compound, symmetry, system, method, result
gray selenium (Se), -, "Sb on a lattice site (Sb_Se), 1 out of 27", HSE06, theoretical highest occupied to lowest unoccupied eigenvalue gap 0.000 eV
orthorhombic ScGe, #63, "(110) slab, 11.1 Å slab", PBEsol, electronic density of states near the Fermi level (within about 0.2 eV) 0.563 states/eV per atom